DFT results

According to HSE06 on r2SCAN geometries, an In atom (bonded to 5 O; 3.98 Å from the defect) at interstitial H (charge -1; as a hydroxyl; nearest metals Zn at 2.5 Å, In at 2.5 Å, In at 2.7 Å, Zn at 2.7 Å and Zn at 2.8 Å) in a-InGaZnO₄ model prepared by cooling at 270 K/ps (remark: such values missed their lab check, which had only other elements; a learned potential made the glass; the structure isn't a minimum in HSE06; it may ionize in a larger cell; metals trap two of the electrons, and in HSE06 such forms are almost never as stable as charge +1; includes a lasting rearrangement of the glass) has a ¹¹⁵In C_Q of -126 MHz.